Relaxed structures from a DFT study of interstitial Cr in SiGe (F-43m); an ordered alloy

They can include metastable forms, forms that only their symmetry keeps from distorting, and reference structures, such as a clean host or a free molecule. Many lattices were held, and may come from another functional. Learned potentials proposed many of the starting structures, and made any amorphous part.

A supercell with the defect (1 Cr, 108 Ge and 108 Si atoms, charge +1, net moment 5 μB), relaxed in HSE06:
217
Lattice="-0.0001 0 -16.6403 16.6402 0 0.0001 0 -16.6402 0" pbc="T T T"
Ge 2.774 -13.869 -16.638
Ge 8.315 -13.872 -16.635
Ge 13.921 -13.921 -16.586
Ge 0.009 -11.094 -16.638
Ge 5.538 -11.093 -16.638
Ge 11.094 -11.094 -16.597
Ge 8.268 -8.268 -16.589
Ge 13.872 -8.315 -16.635
Ge 5.537 -5.537 -16.636
Ge 11.093 -5.538 -16.638
Ge 2.774 -2.774 -16.638
Ge 13.869 -2.774 -16.638
Ge 0.01 -0.011 -16.635
Ge 11.094 -0.009 -16.638
Si 1.389 -15.255 -15.252
Si 4.157 -12.482 -15.251
Si 1.389 -9.705 -15.251
Si 4.157 -6.932 -15.252
Si 1.387 -4.159 -15.253
Si 6.931 -4.157 -15.253
Si 12.482 -4.157 -15.25
Si 4.159 -1.387 -15.253
Si 9.705 -1.389 -15.25
Si 15.255 -1.39 -15.252
Si 6.929 -15.258 -15.249
Si 12.472 -15.272 -15.235
Si 9.695 -12.492 -15.241
Si 15.272 -12.472 -15.235
Si 6.916 -9.714 -15.237
Si 12.492 -9.695 -15.241
Si 9.714 -6.916 -15.237
Si 15.258 -6.929 -15.249
Ge 0.01 -13.872 -13.857
Ge 5.545 -13.868 -13.865
Ge 11.094 -13.869 -13.858
Ge 2.773 -11.094 -13.865
Ge 8.317 -11.093 -13.859
Ge 13.869 -11.094 -13.858
Ge 0.002 -8.319 -13.865
Ge 5.537 -8.316 -13.858
Ge 11.093 -8.318 -13.859
Ge 2.772 -5.545 -13.865
Ge 8.315 -5.537 -13.858
Ge 13.868 -5.545 -13.865
Ge 0.002 -2.775 -13.865
Ge 5.545 -2.772 -13.865
Ge 11.093 -2.773 -13.865
Ge 2.774 -0.002 -13.866
Ge 8.319 -0.002 -13.865
Ge 13.872 -0.011 -13.856
Si 4.159 -15.255 -12.48
Si 9.705 -15.257 -12.477
Si 15.255 -15.255 -12.477
Si 1.39 -12.48 -12.477
Si 6.93 -12.482 -12.478
Si 12.481 -12.481 -12.477
Si 4.156 -9.707 -12.477
Si 9.706 -9.706 -12.477
Si 15.257 -9.705 -12.477
Si 1.387 -6.932 -12.48
Si 6.931 -6.931 -12.479
Si 12.482 -6.93 -12.478
Si 4.159 -4.159 -12.48
Si 9.706 -4.156 -12.477
Si 15.255 -4.159 -12.48
Si 1.387 -1.387 -12.48
Si 6.932 -1.387 -12.48
Si 12.48 -1.39 -12.477
Ge 2.774 -13.869 -11.093
Ge 8.318 -13.869 -11.094
Ge 13.869 -13.869 -11.093
Ge 0.002 -11.094 -11.094
Ge 5.544 -11.093 -11.094
Ge 11.094 -11.094 -11.094
Ge 2.773 -8.318 -11.094
Ge 8.318 -8.318 -11.094
Ge 13.869 -8.318 -11.094
Ge 0.002 -5.545 -11.095
Ge 5.545 -5.545 -11.093
Ge 11.093 -5.544 -11.094
Ge 2.773 -2.773 -11.094
Ge 8.318 -2.773 -11.094
Ge 13.869 -2.773 -11.093
Ge 0.002 -0.002 -11.093
Ge 5.545 -0.002 -11.095
Ge 11.093 -0.002 -11.094
Si 1.387 -15.255 -9.708
Si 6.932 -15.255 -9.709
Si 12.482 -15.257 -9.71
Si 4.156 -12.48 -9.71
Si 9.706 -12.481 -9.71
Si 15.257 -12.482 -9.71
Si 1.39 -9.707 -9.711
Si 6.929 -9.704 -9.71
Si 12.481 -9.706 -9.71
Si 4.159 -6.932 -9.708
Si 9.704 -6.929 -9.711
Si 15.255 -6.932 -9.71
Si 1.387 -4.159 -9.708
Si 6.932 -4.159 -9.708
Si 12.479 -4.156 -9.71
Si 4.159 -1.387 -9.708
Si 9.706 -1.39 -9.711
Si 15.255 -1.387 -9.708
Ge 0.002 -13.868 -8.322
Ge 5.537 -13.871 -8.33
Ge 11.093 -13.869 -8.329
Ge 2.773 -11.093 -8.323
Ge 8.317 -11.093 -8.329
Ge 13.869 -11.093 -8.329
Ge 0.009 -8.316 -8.33
Ge 5.544 -8.319 -8.323
Ge 11.093 -8.317 -8.33
Ge 2.774 -5.545 -8.322
Ge 8.319 -5.544 -8.323
Ge 13.871 -5.537 -8.33
Ge 0.002 -2.772 -8.322
Ge 5.545 -2.774 -8.322
Ge 11.093 -2.773 -8.322
Ge 2.772 -0.002 -8.322
Ge 8.315 -0.009 -8.33
Ge 13.868 -0.002 -8.322
Si 9.714 -15.27 -6.951
Si 6.916 -12.471 -6.951
Si 15.27 -9.715 -6.951
Si 12.471 -6.916 -6.951
Si 4.157 -15.255 -6.935
Si 15.258 -15.258 -6.938
Si 1.389 -12.482 -6.937
Si 12.492 -12.492 -6.946
Si 4.156 -9.704 -6.938
Si 9.694 -9.693 -6.947
Si 1.388 -6.932 -6.936
Si 6.928 -6.928 -6.939
Si 4.159 -4.159 -6.935
Si 9.704 -4.156 -6.938
Si 15.255 -4.157 -6.935
Si 1.387 -1.387 -6.935
Si 6.931 -1.389 -6.935
Si 12.482 -1.389 -6.937
Ge 8.268 -13.918 -5.599
Ge 13.872 -13.872 -5.552
Ge 11.093 -11.092 -5.591
Ge 8.313 -8.313 -5.554
Ge 13.918 -8.268 -5.599
Ge 0.009 -5.537 -5.552
Ge 5.537 -0.009 -5.551
Ge 2.773 -13.869 -5.549
Ge 0.008 -11.093 -5.549
Ge 5.537 -11.093 -5.55
Ge 2.773 -8.318 -5.549
Ge 5.544 -5.544 -5.548
Ge 11.093 -5.537 -5.55
Ge 2.773 -2.773 -5.549
Ge 8.318 -2.773 -5.549
Ge 13.869 -2.773 -5.549
Ge 0.002 -0.002 -5.548
Ge 11.093 -0.008 -5.549
Si 1.389 -15.257 -4.162
Si 6.916 -15.27 -4.152
Si 12.492 -15.266 -4.172
Si 4.157 -12.481 -4.161
Si 9.644 -12.541 -4.223
Si 15.266 -12.492 -4.172
Si 1.39 -9.706 -4.161
Si 6.92 -9.693 -4.173
Si 12.541 -9.644 -4.222
Si 4.156 -6.929 -4.163
Si 9.693 -6.92 -4.173
Si 15.27 -6.916 -4.153
Si 1.39 -4.156 -4.16
Si 6.929 -4.156 -4.163
Si 12.481 -4.157 -4.161
Si 4.156 -1.39 -4.16
Si 9.706 -1.39 -4.161
Si 15.257 -1.39 -4.162
Ge 0.009 -13.87 -2.773
Ge 5.538 -13.869 -2.774
Ge 11.094 -13.91 -2.773
Ge 2.773 -11.094 -2.773
Ge 8.276 -11.092 -2.775
Cr 11.096 -11.097 -2.772
Ge 13.91 -11.094 -2.773
Ge 0.008 -8.318 -2.774
Ge 5.537 -8.317 -2.774
Ge 11.092 -8.276 -2.775
Ge 2.773 -5.544 -2.774
Ge 8.317 -5.537 -2.774
Ge 13.869 -5.538 -2.774
Ge 0.002 -2.774 -2.773
Ge 5.544 -2.773 -2.773
Ge 11.094 -2.773 -2.773
Ge 2.773 -0.002 -2.773
Ge 8.318 -0.008 -2.774
Ge 13.87 -0.009 -2.773
Si 4.157 -15.257 -1.385
Si 9.695 -15.266 -1.375
Si 15.272 -15.272 -1.394
Si 1.39 -12.481 -1.386
Si 6.921 -12.492 -1.375
Si 4.157 -9.706 -1.386
Si 15.266 -9.695 -1.374
Si 1.389 -6.93 -1.385
Si 6.916 -6.916 -1.396
Si 12.492 -6.921 -1.375
Si 4.156 -4.156 -1.387
Si 9.706 -4.156 -1.386
Si 15.257 -4.157 -1.385
Si 1.39 -1.39 -1.387
Si 6.93 -1.389 -1.385
Si 12.481 -1.39 -1.386
Si 12.544 -12.544 -1.323
Si 9.645 -9.644 -1.326
Ge 2.773 -8.318 0.002
Ge 0.002 -5.545 0.001
Ge 8.318 -2.773 0.002
Ge 5.545 -0.002 0.001
